Computed values

PW6B95-D3(BJ)//ωB97X-D3(BJ) run on gas-phase reaction Ru(EtCp)(dmpd) + Si(NH2)4 → Ru(dmpd)(NH2) + Si(NH2)3(cyclo[C(CH2CH3)CHCHCHCH]), second reactant: a molecular model of an amino group; surface modeled: silicon nitride; dmpd: 2,4-dimethylpentadienyl (remark: not checked against measurements; another of the model's groups binds in the highest saddle, which may lie too low; a lower saddle may exist) finished: 298 K enthalpy of the transition structure for elementary step 2 of 2 on the singlet PES relative to infinitely separated reactants = 225.4 kJ mol⁻¹
HSE06 (partly with r2SCAN force constants) + T-matrix run on zinc blende GaAs, Cl_{i}, charge state +1 (remark: not checked against measurements; the defect's scattering is probably a little low; a charged defect's resonance can depend on the cell's size; from a small supercell, whose images affect the defect strongly; rough, as an atom is too loosely held to be harmonic) finished: f_res,min from the phonon scattering phase shifts, sharp or broad resonance = 1.3 THz
rev-vdW-DF2 run on HCN adsorbed on Ir(100) (remark: this method missed its lab check on binding energies) finished: harmonic free energy of adsorption at 10 Pa and 200 °C = -1.01 eV, harmonic free energy of adsorption at 10 Pa and 300 °C = -0.75 eV, harmonic free energy of adsorption at 10 Pa and 400 °C = -0.49 eV
HSE06 run on rutile TiO2, V_{O}–Ga_{Ti} complex, charge +2, spin 1/2, about C1 symmetry, nucleus: O with 2 Ti at 1.90 to 2.01 Å and 1 Ga at 1.95 Å, 2.68 Å from the atom with the most spin finished: ¹⁷O A-tensor eigenvalue of smallest magnitude = 0.04 MHz, ¹⁷O HFC principal value A_ii (second largest in magnitude) = -0.23 MHz, largest-magnitude principal value of the ¹⁷O hyperfine tensor = -10.8 MHz, core contribution to the ¹⁷O Fermi contact term = 2.62 MHz
r2SCAN with HSE06 band edges run on Zn4SeS3 (#215), C_{i}, chemically ordered alloy, growth conditions giving the lowest formation energy, Δμ(C) = 0 eV with respect to elemental C (remark: a lower state may be missing; an unsure finite-size correction; not checked against measurements) finished: ΔE_f(q = +4) with the Fermi energy at the VBM = 3.61 eV
PBEsol on r2SCAN geometries run on molybdenum silicide MoSi2 (#139), vanadium at an interstitial site (remark: not checked against measurements; may not be converged with the cell's size) finished: V defect formation energy (reference: elemental bulk V) = 5.99 eV
harmonic transition-state theory on optB88-vdW//rev-vdW-DF2 run on reaction Rh(hfac)(CO)2* → Rh(CO)2* + hfac* on Rh(211) precovered with 5.6 O per nm², 1.78 nm² cell, hfac: hexafluoroacetylacetonate (remark: the same calculation in rev-vdW-DF2 missed its lab check on clean surfaces' barriers; may be too fast, as any rise to the separated fragments isn't counted; DFT didn't follow the whole path) finished: log10 of the forward rate constant in s⁻¹ at 200 °C = 4.4, log10 of the forward rate constant in s⁻¹ at 300 °C = 6.0, log10 of the forward rate constant in s⁻¹ at 400 °C = 7.0, log10 of the reactive sticking coefficient at 300 °C, neglecting site blocking by the layer = 0.0
harmonic transition-state theory on RPBE//rev-vdW-DF2 run on PH3(a) → PH2(a) + H(a) on CoSi2(110)-Co/Si finished: log10 of the forward rate constant in s⁻¹ at 200 °C = 3.8, log10 of the forward rate constant in s⁻¹ at 300 °C = 5.3, log10 of the forward rate constant in s⁻¹ at 400 °C = 6.4, log10 of the site-normalized backward rate constant in s⁻¹ at unit coverages, 300 °C = 6.0, base-10 logarithm of the reactive sticking coefficient at 300 °C = -3.2
HSE06 run on a Si vacancy near the interface of SiO2 on 4H-SiC(1-100), 0.2 Å into the 4H-SiC from interface 2, at a site bonded to 3 C + 1 O (remark: one site in one model; a metastable level; the defect moves or rebonds away from this site; a broken-symmetry spin state; this method missed its lab check) finished: Fermi level above the 4H-SiC VBM at which charge states 0 and -1 have equal formation energy = 2.40 eV, ε(0/-1) relative to the conduction band minimum of 4H-SiC, measured downward = 0.73 eV, 0/-1 CTL referenced to the VBM of amorphous SiO2 = 4.90 eV, (0/-1) charge transition level below the CBM of amorphous SiO2 = 2.57 eV
LAK on r2SCAN geometries run on Si3Ge in the P-4m2 structure with 0.521% substitution of Si by B (1.9×10²⁰ cm⁻³), ordered alloy, q = 0 dopants in a periodic supercell, 4 Si first neighbours, undoped-host r2SCAN lattice parameters, -42m site symmetry, scalar-relativistic (remark: not checked against measurements; another form is close in energy, and other methods may prefer it) finished: valence band maximum relative to the Fermi level = 0.118 eV, conduction band minimum relative to the Fermi level = 1.028 eV
r2SCAN+rVV10 run on clean W(110), band of the antisymmetric Ru-C stretch of CH2 bonded to C and Ru (mixed with the skeletal bend at C bonded to three C and Ru; torsion of CH3 bonded to C; 2 modes per cell) at the reacting site after the step Ru(dmbd)(CO)3 → Ru(dmbd)(CO)2* + CO* (dmbd = 2,3-dimethylbutadiene), 1.1 nm² surface cell (remark: such values missed their lab check in r2SCAN+rVV10; the product may have lower forms) finished: ω_harm (intensity-weighted mean) = 331 cm-1, harmonic band position after H → D exchange = 297 cm-1
r2SCAN ΔSCF on r2SCAN+rVV10 geometries run on Ta2O5 (amorphous, 4.7 surface OH per nm²), Ta atom (in C8H24N4Ta; bonded to 4 N, and to 2 O of the surface) of the adsorbed product of the step O-H* + Ta(NMe2)5 → O-Ta(NMe2)4* + HNMe2, surface coverage 0.79 nm⁻² (remark: its lab check passed, but had no case like this; one small patch, and a learned potential made the glass; the surface is metastable, as it has a lower form; its calibration, in a metal, may not carry over; the product may have lower forms; less sure for a transition metal in a compound) finished: Ta 4f7/2 core ionization energy (relative to the vacuum level of the surface with no adsorbate, calibrated using one experimental peak) = 29.37 eV
RPBE run on magnesium interfacial diffusion at the coincidence-lattice interface of Cu(111) against O-terminated SiO2 α-quartz (0001), commensurate 4:1 interface supercell, rotated 0°, SiO2 strained 2.8%/2.8% (remark: the same calculation in r2SCAN missed its lab check; an idealized interface; the defect probably lies lower away from the interface) finished: relative energy of substitutional Mg, referenced to the most stable Mg state there = 1.05 eV
rev-vdW-DF2 run on Os3(CO)10H2 (solid), molecular crystal in the P-1 structure, primitive cell of 2 formula units (remark: this method missed its lab check on differences between like compounds; probably too high, as the crystal has no thermal expansion or disorder) finished: molar entropy of sublimation at T = 298 K and p = 1 bar = 249 J/(mol K)
DD-RSH-CAM run on zinc-blende CdTe (F-43m), Pb on Cd's site (remark: spin-orbit coupling matters here, and is left out) finished: (+/0) thermodynamic transition level above the valence band edge = 0.72 eV, (+/0) thermodynamic transition level below the conduction band edge = 1.24 eV
RPBE//r2SCAN+rVV10 run on amorphous InGaZnO4 surface bearing 6.9 OH groups per nm², reaction O-H* + O-SiH2I* → (O)2SiH2* + HI (later ligand exchange; following O-H* + SiH2I2 → O-SiH2I* + HI; the grafted Si is bonded to one O of the surface), 1.16 nm² supercell (remark: not checked against measurements; one patch of a glass that a learned potential made) finished: reaction energy with products at infinite separation = 0.00 eV, reaction energy to the adsorbed products, before desorption = 0.01 eV, product desorption energy = -0.02 eV
ωB97M-V//PBE0-D3(BJ) run on gas-phase reaction TiCp(OMe)3 → Ti(OMe)3 + Cp (remark: not checked against measurements; unsure, as CCSD(T) disagrees) finished: ΔG_r at 700 K and 1 bar = 126 kJ mol⁻¹
transition-state theory on rev-vdW-DF2 on r2SCAN+rVV10 geometries run on LaAlO3 in the amorphous state, one Kr atom (remark: not checked against measurements; a learned potential made the glass; uncertain by an order of magnitude or more; a real film may be far more permeable; in some cells a lower path may be missing, or what the saddle joins is unconfirmed, or the barrier is only a lower bound for its path) finished: lg P at 25 °C (permeability P in mol/(m·s·Pa), dilute permeant, median over 5 cells) = -87.2, lg P at 200 °C (permeability P in mol/(m·s·Pa), dilute permeant, median over 5 cells) = -60.4, lg P at 400 °C (permeability P in mol/(m·s·Pa), dilute permeant, median over 5 cells) = -46.8
r2SCAN+rVV10 on rev-vdW-DF2 geometries run on clean Al(111), ordered monolayer of the carboxylic acid C5H10O2 (R-COOH → RCOO* + ½ H2, R = butyl), coverage 3.63 molecules nm⁻², 1 per surface cell (remark: not checked against measurements) finished: work function of the unfunctionalized surface = 4.17 eV
LAK with a full core hole on r2SCAN geometries run on In-Ga-Zn oxide (amorphous, 2:1:2 metal atomic ratio), O atom (neighbours Ga at 1.81 Å (which has 4 O), Zn at 2.00 Å (4 O), In at 2.11 Å (5 O)), quenched, defect-free, sample ID 6, 1 eV broadening applied, energy calibrant: measured ZnO peak (remark: such values missed their lab check; a learned potential made the glass) finished: leading-edge position of the O K-edge XAS at σ_abs = 0.25 Mb = 532.09 eV, E_centroid (O K-edge XAS, 528–548 eV) = 538.23 eV, oxygen K-edge absorption peak energy (1st of 3 peaks) = 534.6 eV, O K-edge photoabsorption peak location (no. 2 of 3) = 536.3 eV, energy of the 3rd of 3 peaks in the O K-edge XAS spectrum = 544.9 eV
r²SCAN run on In-Ga-Zn oxide (amorphous, 1:4:1 metal atomic ratio), In atom (bonded to 6 O; 2.91 Å from the defect) at interstitial H (charge -1; as H on metal; nearest metals Ga at 1.5 Å, Ga at 2.6 Å, Ga at 2.6 Å, In at 2.9 Å and Zn at 3.2 Å) (remark: not checked against measurements; a learned potential made the glass; usually not the lowest form at this charge; includes a lasting rearrangement of the glass; without the cell's charged background, about 0.2 eV higher per unit of positive charge; with the core hole its sign may differ) finished: initial-state In 1s binding energy relative to the average for indium in the defect-free film = -0.11 eV, initial-state indium 1s core-electron binding energy minus that of the same atom without the defect = -0.01 eV
transition-state theory on r2SCAN+rVV10 with RPBE's prefactor run on a single Hf adatom at an A step (with a square microfacet) of Co(0001) (remark: this method missed its lab check on barriers; only a scale, as the barrier is under 3 kT) finished: per-path rate constant for hopping along the foot of the step at 250 °C = 1.3e+11 s⁻¹, per-path rate constant for hopping along the foot of the step at 400 °C = 2.2e+11 s⁻¹
r2SCAN+rVV10 run on 2H-MoS2 (P63/mmc) containing 2.3×10²¹ cm⁻³ substitutional Sb_S defects (6.25% of S sites), 3D bulk layered phase, charge-neutral ordered dopants, undoped r2SCAN+rVV10 cell, 3m dopant site (remark: not checked against measurements) finished: average distance from Sb to its nearest neighbors = 2.755 Å, Sb displacement from the substitutional site = 0.39 Å, magnetic moment per dopant atom = 0.70 μB, average distance from the original host atom to its nearest neighbors before substitution = 2.405 Å
HSE06 on r2SCAN geometries run on amorphous In-Ga-Zn oxide (In:Ga:Zn = 5:1:3), O atom (bonded to 2 In and 1 Ga; 3.39 Å from the defect) at an O vacancy with one H 2.5 Å away (charge -1; as H on metal; the missing O was bonded to 3 In and 1 Zn; the metals nearest to the vacant site are In at 1.6 Å, In at 1.8 Å, Zn at 2.7 Å, In at 2.7 Å and In at 3.3 Å) (remark: such values missed their lab check; a learned potential made the glass; metals trap two of the electrons, and in HSE06 such forms are almost never as stable as charge +1) finished: ¹⁷O quadrupole coupling constant (C_Q) = 4.58 MHz
rev-vdW-DF2//r2SCAN+rVV10 run on otherwise clean Si(001)(2×1), reaction CH3* → CH2* + H* (decomposition of an adsorbed fragment; the group's H moves to a surface Si atom that is bonded to its site, and its C atom bonds to a surface Si atom that is bonded to its site) at neighbouring atoms of two dimers in one row (Si-CH3 and Si-H), cell area 2.36 nm² (remark: r2SCAN+rVV10 missed its lab check on barriers; a state with two lone dangling bonds may have a lower, spin-polarized form) finished: energy barrier = 1.67 eV, E_a,rev = 1.41 eV
harmonic transition-state theory on RPBE//rev-vdW-DF2 run on the reaction Mo(CH2CHCH2)Cp(CO)2* → Mo(cyclo[CCHCHCHCH])(CH2CHCH2)(CO)2* + H* on Mo(110) precovered with 11.4 O per nm², 1.75 nm² cell (remark: the layer rearranges into a higher form than its reference, and a lower one may exist; the layer has a lower arrangement that the search missed; may be too fast, as any rise to the separated fragments isn't counted; the reactant is unbound in this method, so this means little) finished: log10 of the forward rate constant in s⁻¹ at 200 °C = -5.6, log10 of the forward rate constant in s⁻¹ at 300 °C = -2.4, log10 of the forward rate constant in s⁻¹ at 400 °C = -0.1
RPBE run on lone W adatom at a square-microfaceted A step on Re(0001) (remark: the same calculation in r2SCAN+rVV10 missed its lab check on barriers) finished: terrace hopping barrier, upper terrace = 0.483 eV, energy barrier for hops parallel to the step, at its lower edge = 0.841 eV, hopping barrier for interlayer transport down the step, measured from the upper-edge site = 1.353 eV, E_ES (hopping), descent saddle relative to terrace saddle = 0.941 eV, step-down diffusion barrier via atomic exchange, relative to the upper-edge site = 0.758 eV, E_ES (exchange), descent saddle relative to terrace saddle = 0.347 eV
r2SCAN on HSE06 geometries run on rock salt MgO, Fe_{Mg}, charge +1, spin 5/2, about Oh symmetry, nucleus: Fe with 6 O at 2.05 Å, part of the defect and with the most spin finished: Voronoi spin population of the atom = 4.160 electrons
r2SCAN on HSE06 geometries run on baddeleyite-type HfO2, H_{i}–Nb_{Hf} complex, charge +1, spin 1/2, about C1 symmetry, nucleus: O with 1 Nb at 2.09 Å and 3 Hf at 2.15 to 2.25 Å, 2.09 Å from the atom with the most spin finished: quadrupolar coupling constant χ of oxygen-17 = -1.36 MHz, Voronoi spin population of the atom = 0.050 electrons
ωB97M-V//ωB97X-D3(BJ) run on gas-phase reaction SiH(CH3)2(OH) + H2O → SiH(CH3)(OH)2 + CH4 finished: Eckart tunnelling correction κ for the highest-energy TS at 100 °C = 4.4, Eckart tunnelling correction κ for the highest-energy TS at 200 °C = 2.3, Eckart tunnelling correction κ for the highest-energy TS at 300 °C = 1.7, Eckart tunnelling correction κ for the highest-energy TS at 400 °C = 1.5
rev-vdW-DF2 run on bare Cu(100), ordered monolayer of the alcohol C4H10O (R-OH → RO* + ½ H2, R = butyl), 4.51 molecules per nm², 2 per cell finished: n(gauche) for the tail bonds = 0 per cell, average number of bonds to the surface = 3 per molecule, average length of the bonds between the molecule's oxygen and surface copper = 2.11 Å
r2SCAN ΔSCF on HSE06 geometries run on a-SiO2/a-InGaZnO4 stack (model 2), added F atom (bonded to 1 Si at 1.57 Å; 2.8 Å into the amorphous SiO2 from the interface) at an O vacancy with added 2 F (charge 0; 5.3 Å into the amorphous SiO2 from the interface) in a stack (remark: atoms' shifts narrowly missed their lab check; one small model of the interface) finished: XPS binding energy of F 1s from the valence-band edge of amorphous InGaZnO4, with single-line calibration to experiment = 684.79 eV